DFT results

Q: What does DFT (r2SCAN) give for LaCoGe [No. 129]?
A: The bulk modulus is 62 GPa.

Task: estimate the DFT (r2SCAN) result for Cu2HfTe2Se [No. 12].
Answer: bulk modulus 48 GPa

Q: What does r2SCAN+rVV10 give for La4N [No. 221]?
A: The bulk modulus is 47 GPa.

Q: What does r2SCAN+rVV10 give for Y2InAs [No. 63]?
A: The bulk modulus is 71 GPa.